DFT results

## low-density amorphous InGaZnO4 (5.24 g/cm³), In atom (with a share of the trapped electrons; neighbours O at 2.05, 2.16 and 2.30 Å; nearest metal In at 2.76 Å; 2.13 Å from the defect) at an O vacancy (charge 0; the missing O was bonded to 2 In and 2 Zn; nearest metals In at 2.1 Å, In at 2.1 Å, Zn at 2.5 Å, Zn at 2.6 Å and Ga at 3.7 Å)
HSE06 on r²SCAN geometries results
remark: such values missed their lab check, which had only other elements; a learned potential made the glass; includes a lasting rearrangement of the glass
¹¹⁵In C_Q: -389 MHz
asymmetry ηQ of the quadrupole coupling tensor: 0.62

## amorphous In-Zn oxide (In:Zn = 1:1), In atom (bonded to 6 O; to 5 O without the defect; 2.89 Å from the defect) at interstitial H (charge +1; as a hydroxyl; nearest metals In at 2.6 Å, Zn at 2.6 Å, In at 2.7 Å, In at 2.9 Å and In at 3.0 Å)
LAK on r²SCAN geometries results
remark: such values missed their lab check, which had only other elements; a learned potential made the glass; includes a lasting rearrangement of the glass
¹¹⁵In C_Q: -147 MHz

## amorphous In-Ga-Zn oxide (In:Ga:Zn = 10:1:1), In atom (with a share of the trapped electrons; neighbours O at 2.18, 2.22, 2.24, 2.30 and 2.63 Å; nearest metal In at 3.15 Å; 1.86 Å from the defect) at an O vacancy (charge 0; the missing O was bonded to 2 In and 1 Zn; nearest metals In at 1.7 Å, In at 1.9 Å, Zn at 2.1 Å, In at 3.4 Å and In at 3.5 Å)
HSE06 on r²SCAN geometries results
remark: such values missed their lab check, which had only other elements; a learned potential made the glass; it may ionize in a larger cell
¹¹⁵In C_Q: -110 MHz
asymmetry ηQ of the quadrupole coupling tensor: 0.72

## a-InGaO (In:Ga = 1:1), In atom (bonded to 4 O; 3.10 Å from the defect) at an O vacancy holding two H (charge 0; as two H on metals; the missing O was bonded to 2 In and 1 Ga; nearest metals Ga at 1.9 Å, In at 2.1 Å, In at 2.2 Å, Ga at 3.6 Å and In at 3.7 Å)
r2SCAN results
remark: such values missed their lab check, which had only other elements; a learned potential made the glass
¹¹⁵In C_Q: -334 MHz
asymmetry ηQ of the quadrupole coupling tensor: 0.72

## amorphous In-Ga-Zn oxide (In:Ga:Zn = 4:1:1), In atom (neighbours O at 2.07, 2.07, 2.13, 2.16 and 2.42 Å; nearest metal In at 3.31 Å; 2.84 Å from the defect) at interstitial H (charge +1; as a hydroxyl; nearest metals In at 2.7 Å, In at 2.7 Å, In at 2.8 Å, In at 3.0 Å and In at 3.1 Å)
LAK on r²SCAN geometries results
remark: such values missed their lab check, which had only other elements; a learned potential made the glass; the structure isn't a minimum in HSE06; includes a lasting rearrangement of the glass
¹¹⁵In C_Q: 203 MHz
asymmetry ηQ of the quadrupole coupling tensor: 0.89

## amorphous In-Ga-Zn oxide (In:Ga:Zn = 2:1:1), In atom (bonded to 6 O; 3.92 Å from the defect) at an O vacancy (charge 0; the missing O was bonded to 2 Ga and 1 Zn; nearest metals Zn at 1.5 Å, Ga at 1.6 Å, Ga at 2.3 Å, Ga at 2.5 Å and Ga at 3.4 Å)
LAK on r²SCAN geometries results
remark: such values missed their lab check, which had only other elements; a learned potential made the glass
¹¹⁵In C_Q: -171 MHz

## amorphous form of In2O3, In atom (bonded to 6 O at 2.07 to 2.30 Å), undefected host, quenched structure no. 3
HSE06 on r²SCAN geometries results
remark: such values missed their lab check, which had only other elements; a learned potential made the glass
¹¹⁵In C_Q: -137 MHz

## amorphous oxide with a metal composition of In:Ga:Zn = 5:1:3, In atom (bonded to 6 O; 3.81 Å from the defect) at interstitial H (charge -1; as H on metal; nearest metals In at 2.0 Å, In at 2.0 Å, Zn at 2.4 Å, Zn at 2.8 Å and In at 3.6 Å)
LAK on r²SCAN geometries results
remark: such values missed their lab check, which had only other elements; a learned potential made the glass; usually not the lowest form at this charge
¹¹⁵In C_Q: -131 MHz

## amorphous oxide with a metal composition of In:Ga:Zn = 4:2:3, In atom (bonded to 5 O; 2.26 Å from the defect) at an O vacancy holding two H (charge +2; as one H on metal and a hydroxyl; the missing O was bonded to 3 In; nearest metals In at 2.0 Å, In at 2.2 Å, In at 2.2 Å, Ga at 3.0 Å and Zn at 3.1 Å)
HSE06 on r²SCAN geometries results
remark: such values missed their lab check, which had only other elements; a learned potential made the glass
¹¹⁵In C_Q: 207 MHz

## amorphous oxide with a metal composition of In:Ga:Zn = 1:1:4, In atom (with a share of the trapped electrons; neighbours O at 2.10, 2.12, 2.13, 2.28 and 2.44 Å; nearest metal In at 3.20 Å; 2.17 Å from the defect) at an O vacancy (charge 0; the missing O was bonded to 2 In and 2 Zn; nearest metals In at 1.8 Å, In at 2.2 Å, Zn at 2.4 Å, Zn at 3.0 Å and Zn at 3.4 Å)
LAK on r²SCAN geometries results
remark: such values missed their lab check, which had only other elements; a learned potential made the glass; it may ionize in a larger cell
¹¹⁵In C_Q: 225 MHz
asymmetry ηQ of the quadrupole coupling tensor: 0.60

## amorphous oxide with a metal composition of In:Ga:Zn = 3:1:1, In atom (bonded to 5 O; 3.15 Å from the defect) at an O vacancy holding two H (charge 0; as two H on metals; the missing O was bonded to 3 In and 1 Ga; nearest metals Ga at 1.8 Å, In at 2.3 Å, In at 2.7 Å, In at 2.7 Å and In at 3.4 Å)
HSE06 on r²SCAN geometries results
remark: such values missed their lab check, which had only other elements; a learned potential made the glass
¹¹⁵In C_Q: -201 MHz

## amorphous oxide with a metal composition of In:Ga:Zn = 2:2:1, In atom (bonded to 5 O and 1 H; to 5 O without the defect; 1.90 Å from the defect) at interstitial H (charge -1; as H on metal; nearest metals In at 1.8 Å, In at 1.9 Å, Ga at 2.7 Å, Ga at 3.2 Å and In at 3.4 Å)
HSE06 on r²SCAN geometries results
remark: such values missed their lab check, which had only other elements; a learned potential made the glass; usually not the lowest form at this charge
¹¹⁵In C_Q: 202 MHz

## a-InZnO (In:Zn = 2:1), In atom (bonded to 6 O at 2.11 to 2.44 Å), undefected host, quenched structure no. 2
LAK on r²SCAN geometries results
remark: such values missed their lab check, which had only other elements; a learned potential made the glass
¹¹⁵In C_Q: 299 MHz

## a-InZnO (In:Zn = 1:2), In atom (bonded to 4 O and 1 H; to 5 O without the defect; 1.95 Å from the defect) at an O vacancy holding one H (charge +1; as H on metal; the missing O was bonded to 2 In and 2 Zn; nearest metals Zn at 1.9 Å, In at 2.1 Å, In at 2.3 Å, Zn at 2.9 Å and Zn at 3.5 Å)
HSE06 on r²SCAN geometries results
remark: such values missed their lab check, which had only other elements; a learned potential made the glass
¹¹⁵In C_Q: 281 MHz

## amorphous oxide with a metal composition of In:Ga:Zn = 3:2:1, In atom (bonded to 6 O at 2.10 to 2.45 Å), undefected host, quenched structure no. 2
r2SCAN results
remark: such values missed their lab check, which had only other elements; a learned potential made the glass
¹¹⁵In C_Q: -245 MHz
asymmetry ηQ of the quadrupole coupling tensor: 0.61

## amorphous In-Ga oxide (In:Ga = 3:1), In atom (with a share of the trapped electrons; neighbours O at 2.13, 2.21, 2.29 and 2.49 Å; nearest metal In at 2.88 Å; 2.21 Å from the defect) at an O vacancy (charge 0; the missing O was bonded to 3 In and 1 Ga; nearest metals In at 1.9 Å, In at 2.2 Å, In at 2.5 Å, Ga at 3.1 Å and Ga at 3.5 Å)
LAK on r²SCAN geometries results
remark: such values missed their lab check, which had only other elements; a learned potential made the glass; it may ionize in a larger cell; includes a lasting rearrangement of the glass
¹¹⁵In C_Q: -270 MHz
asymmetry ηQ of the quadrupole coupling tensor: 0.07

## amorphous oxide with a metal composition of In:Ga:Zn = 1:1:2, In atom (bonded to 4 O at 1.99 to 2.11 Å), undefected host, quenched structure no. 1
HSE06 on r²SCAN geometries results
remark: such values missed their lab check, which had only other elements; a learned potential made the glass
¹¹⁵In C_Q: -360 MHz

## amorphous oxide with a metal composition of In:Ga:Zn = 1:2:1, In atom (bonded to 5 O; 3.95 Å from the defect) at an O vacancy holding one H (charge +1; as H on metal; the missing O was bonded to 1 In, 2 Ga and 1 Zn; nearest metals Ga at 1.8 Å, In at 2.0 Å, Ga at 2.5 Å, Zn at 2.6 Å and Ga at 3.7 Å)
r2SCAN results
remark: such values missed their lab check, which had only other elements; a learned potential made the glass
¹¹⁵In C_Q: 290 MHz
asymmetry ηQ of the quadrupole coupling tensor: 0.32

## amorphous In-Ga-Zn oxide (In:Ga:Zn = 3:1:2), In atom (bonded to 6 O at 2.06 to 2.57 Å), defect-free, quenched sample 7
HSE06 on r²SCAN geometries results
remark: such values missed their lab check, which had only other elements; a learned potential made the glass
¹¹⁵In C_Q: -366 MHz